Calculated properties

Compound	Case	Method	Remark	Shortest bond from adsorbate N to surface Y [Å]	Shortest bond from adsorbate N to surface O [Å]
atomic N adsorbed on fluorinated bixbyite Y2O3(111), with 9.3 F per nm²	coverage 0.52 per nm²	r2SCAN+rVV10	one of several forms of this termination; a bond of the surface opens	2.24	1.33